Calculated properties

According to r²SCAN, a Zn atom (neighbours O at 1.91, 1.97, 2.00 and 2.13 Å; nearest metal Zn at 2.86 Å; 3.69 Å from the defect) at an O vacancy (charge +2; the missing O was bonded to 1 Ga and 3 Zn; nearest metals Zn at 2.3 Å, Zn at 2.8 Å, Zn at 3.3 Å, Zn at 3.3 Å and Zn at 3.6 Å) in amorphous Ga-Zn oxide (Ga:Zn = 1:2) (remark: not checked against measurements; a learned potential made the glass; includes a lasting rearrangement of the glass; without the cell's charged background, about 0.2 eV higher per unit of positive charge; with the core hole its sign may differ) has an initial-state Zn 1s core-level shift (CLS) from the mean Zn binding energy in the defect-free film of -0.53 eV and an initial-state ΔBE(Zn 1s) vs. the same atom without the defect of -0.87 eV.

At the r²SCAN level, a Zn atom (bonded to 4 O; 3.14 Å from the defect) at an O vacancy holding one H (charge +1; as H on metal; the missing O was bonded to 3 Zn; nearest metals Zn at 1.7 Å, Zn at 1.8 Å, Zn at 2.7 Å, Zn at 2.9 Å and Zn at 3.2 Å) in indium zinc oxide (amorphous, 1 In per 2 Zn) (remark: not checked against measurements; a learned potential made the glass; without the cell's charged background, about 0.2 eV higher per unit of positive charge; with the core hole its sign may differ) shows an initial-state Zn 1s core-level shift (CLS) from the mean Zn binding energy in the defect-free film of 0.25 eV and an initial-state ΔBE(Zn 1s) vs. the same atom without the defect of -0.06 eV.

According to r²SCAN, a Zn atom (bonded to 4 O; 3.93 Å from the defect) at an O vacancy (charge 0; the missing O was bonded to 1 In and 3 Zn; nearest metals Zn at 1.3 Å, Zn at 1.5 Å, Zn at 2.1 Å, In at 2.6 Å and In at 3.4 Å) in indium zinc oxide (amorphous, 1 In per 5 Zn) (remark: not checked against measurements; a learned potential made the glass; includes a lasting rearrangement of the glass; with the core hole its sign may differ) has an initial-state Zn 1s core-level shift (CLS) from the mean Zn binding energy in the defect-free film of -0.40 eV and an initial-state ΔBE(Zn 1s) vs. the same atom without the defect of -0.26 eV.

According to r²SCAN, a Zn atom (bonded to 3 O; to 4 O without the defect; 3.47 Å from the defect) at an O vacancy (charge 0; the missing O was bonded to 2 In and 1 Ga; nearest metals In at 1.4 Å, Ga at 1.8 Å, In at 2.9 Å, In at 3.3 Å and Zn at 3.5 Å) in amorphous In-Ga-Zn oxide (In:Ga:Zn = 3:1:1) (remark: not checked against measurements; a learned potential made the glass; includes a lasting rearrangement of the glass; with the core hole its sign may differ) has an initial-state Zn 1s core-level shift (CLS) from the mean Zn binding energy in the defect-free film of 0.75 eV and an initial-state ΔBE(Zn 1s) vs. the same atom without the defect of 0.43 eV.